compound	space group	system	theory	remark	result
Ga4Se3Te3	Cm, monoclinic	-	HSE06+D3	-	average distance from the Ga site to its 6 nearest neighbors 2.785 Å
ZnInF6	R-3	+3.6% shear strain between [0001] and [1-100]	HSE06 hybrid DFT	without LO-TO splitting	maximum zone-center phonon frequency (no LO-TO splitting) 561 cm^-1
BeCdO2	I-42d	at 12 GPa	MS-PBEl	-	volume 9.9 Å³/atom
Zr4CdAg	P4/mmm, tetragonal	-	optB86b-vdW	doubtful: it includes the strain energy of another functional's geometry	formation energy per atom -0.12 eV per atom